| formula | space group | system | method | remark | result |
|---|---|---|---|---|---|
| solid phase of Fe$_3$(CO)$_9$Te$_2$ | - | molecular crystal in the P$\bar{1}$ structure, primitive cell of 2 formula units | r2SCAN-D4//rev-vdW-DF2 | the same calculation in rev-vdW-DF2 missed its lab check on differences between like compounds | magnitude of the static lattice energy (vibrations neglected) 117.9 kJ/mol; sublimation enthalpy ΔH$_{sub}$ at 298 K 113.7 kJ/mol; D4 dispersion contribution to the static sublimation energy 82.0 kJ/mol |
| gas-phase reaction Ti(NHtBu)(OMe)3 → Ti(OMe)3 + NHtBu | - | - | PBE0-D3(BJ) | not checked against measurements | entropy of reaction at 298 K and 1 bar 204 J/(mol K) |
| chlorine-doped CdTe (F-43m) with a dopant concentration of 2.3×10²⁰ atoms/cm³ (1.56% of the tellurium replaced) | - | neutral dopants in a periodic supercell, lattice constants fixed at the undoped r2SCAN+rVV10 values, without SOC | LAK on r2SCAN geometries | the same calculation in HSE06 missed its lab check | ε$_F$ − ε$_v$ 2.020 eV; blue shift of the absorption edge 0.683 eV; optical (conductivity) effective mass of electrons 0.300 m_0; ω$_p$ (unscreened) 1.02 eV |
| Co substituting for Cu at the coincidence interface of Al-terminated θ-CuAl2(001) with Ti(0001) | - | lowest-energy site, 1 solute per 1.08 nm², 3:15 coincidence of surface cells, 15° rotation, Ti strained 0.1% and -3.6% | r2SCAN meta-GGA | an idealized interface, with no sites tried inside the Ti; the partner has distorted; the host has moments that may be an artifact; the interface was relaxed in a higher electronic state | nearest Al neighbour distance from the Co solute 2.34 Å; nearest Cu neighbour distance from the Co solute 2.51 Å; nearest Ti neighbour distance from the Co solute 3.02 Å; Bader charge of the Co solute -3.83 e; magnetic moment of the Co solute (Hirshfeld) 0.01 Bohr magnetons; Co solute Voronoi volume 11.9 Å3 |
| Ru(acac)2 adsorbed on Al-terminated RuAl(100) precovered with 13.6 O per nm² | - | 1.61 nm² cell, acac: acetylacetonate | rev-vdW-DF2 | this method missed its lab check on clean surfaces; the surface itself rearranges; the layer rearranges into a lower form than its reference; an adsorbed state may be short-lived; the layer has a lower arrangement that the search missed; the search may have missed a lower arrangement of the layer; may include a further rebuilding of the surface; the clean surface was searched harder than the layer | ΔE$_{ads}$ relative to the clean surface (positive = weaker adsorption) 3.76 eV |
| Ge vacancy near the SiO$_2$/strained Si$_{0.75}$Ge$_{0.25}$(110) interface (in-plane lattice parameter of Si) | - | 2.9 Å into Si$_{0.75}$Ge$_{0.25}$ from interface 1, local environment 1 Ge + 3 Si | TASK | one site in one model; one charge is only metastable; the defect moves or rebonds away from this site; not converged with the cell's size; the same calculation in HSE06 missed its lab check | +2/0 CTL relative to the Si$_{0.75}$Ge$_{0.25}$ VBM -0.39 eV; -2/-3 CTL relative to the Si$_{0.75}$Ge$_{0.25}$ VBM 1.13 eV |
| the reaction Ni(CH2CHCH2)2* → Ni(CH2CHCH2)(CH2CHCH)* + H* on Ni/Si-terminated NiSi(111) precovered with 2.6 Si per nm² | - | 1.16 nm² cell | optB88-vdW//rev-vdW-DF2 | the same calculation in rev-vdW-DF2 missed its lab check on clean surfaces' barriers; the barrier may be too low, as DFT didn't follow the whole path | activation energy (E$_a$) relative to the adsorbed reactant state 1.36 eV; apparent activation barrier, referenced to the gas-phase reactant -0.46 eV |
| HfZrO4 | Pc | La on Hf's site, polar orthorhombic phase, Hf and Zr in alternate (001) planes, charge +1, spin 1, about C1 symmetry, nucleus: Zr with 7 O at 2.03 to 2.28 Å, 8.3 Å from the atom with the most spin | DD-PBE0 on HSE06 geometries | a lower, rearranged state exists; the defect's images may have set the spin's place; the isotropic part is numerically unsure by about 3 MHz; the isotropic part lacks core polarization | ⁹¹Zr isotropic hyperfine coupling constant -6.94 MHz |
| the reaction Si(CH3)(N(CH3)2)* → N(CH3)2* + SiCH3* on W(110) | - | - | optB88-vdW//rev-vdW-DF2 | the same calculation in rev-vdW-DF2 missed its lab check | activation energy (E$_a$) relative to the adsorbed reactant state 0.74 eV |
| monoclinic HfO2 | P21/c | Si on Hf's site next to Si on Hf's site, net spin 0 μB at charge -2 and 1 μB at charge -3, in a metastable form at charge -2 | DD-r2SCAN | a lower electronic state was found; one charge is never the lowest (negative U); the pair isn't bound at some charges; such values missed their lab check | Franck–Condon shift d$_{FC}$ in charge state -2, from the geometry of charge state -3 2.37 eV |
| the aqueous cleavage of the Sn-O bond of Sn(OH)3-OSi(OH)3 (a cluster model of a silicate of Sn) by H3PO4 | - | 3 further explicit waters, etchant at 1 mol/L, a path on which the metal first binds the new group | ωB97M-V/SMD//B3LYP-D4 | this method missed its lab check; includes the metal's uptake of water; the metal may hold too few waters; forms with a further bridge, which can be much lower, were left out | electronic energy of the entrance-channel complex relative to the separated-reactant asymptote -132.8 kJ/mol; electronic energy ΔE of transition state 1 (hydrogen transfer and Sn–O bond formation) referenced to the free reactants -93.5 kJ/mol |
| Q³ α-cristobalite SiO$_2$(101) surface (4.9 SiOH nm⁻²) | - | band of the bend of OH bonded to Si (the higher in wavenumber of 2 such; one mode per cell) at the reacting site after the step O-Ru(C5H5)* + H2O + H2O → O-Ru(OH)* + CpH + H2O (earlier: RuCp2 binds at O-H and loses Cp as CpH), 1.6 nm² surface cell | rev-vdW-DF2 | such values missed their lab check in r2SCAN+rVV10; the product may have lower forms | wave number (harmonic) 1070 cm⁻¹ |
| H* on Co/Si-terminated CoSi(100) with 3.4 CO* per nm² | - | supercell area of 1.17 nm² | RPBE//rev-vdW-DF2 | the same calculation in rev-vdW-DF2 missed its lab check on clean surfaces | formation energy referenced to gas-phase H$_2$ -0.10 eV; ΔE$_{ads}$ relative to the clean surface (positive = weaker adsorption) 0.02 eV |
| amorphous-phase Zn$_2$SiO$_4$ | - | reaction Si-O + CH3OH → Si-OCH3 + H-O of one molecule with one Si-O bond, at a 1.66 Å scissile bond chosen as representative, where the attacked silicon has 4 O ligands and the leaving oxygen binds 2 Si and 1 Zn at 120° and 121° to the bond | r2SCAN+rVV10 | a learned potential made the glass; other bonds change too; includes a lasting rearrangement of the glass; a higher saddle may lie on the way | ZPE of the transition state minus that of the free gas and the empty glass 0.10 eV |
| Ir(111)-O(2×2) at θ_O = 1/4 ML in fcc sites, after 11.8 nm⁻² of F adsorb | - | removal of one surface atom as IrF3(g), 1.02 nm² supercell | RPBE//r2SCAN+rVV10 | not checked against measurements; a rebuilt layer, which a real surface needn't reach; an upper bound; r2SCAN+rVV10's magnetism here may be an artefact | ΔE$_{removal}$ at the most favorable site found, with any ligands drawn from the surface 2.27 eV |
| an O vacancy near the interface of GeO2 on Ge(110) | - | 5.2 Å into the amorphous GeO2 from interface 1, at a site bonded to 2 Ge | TASK | one site in one model; one charge is only metastable; the same calculation in HSE06 missed its lab check | ε(+2/+1) − E$_{VBM}$, Ge -0.79 eV; ε(+2/0) − E$_{VBM}$, Ge -1.41 eV; ε(+1/0) − E$_{VBM}$, Ge -2.04 eV |